According to PET-OMAD-S (machine-learned potential), FI3K4 (No. 221) (remark: doubtful: the cell and its end members may not have kept one structure) has a mixing energy relative to KI and KF in the Fm-3m structure of 147.1 meV atom⁻¹.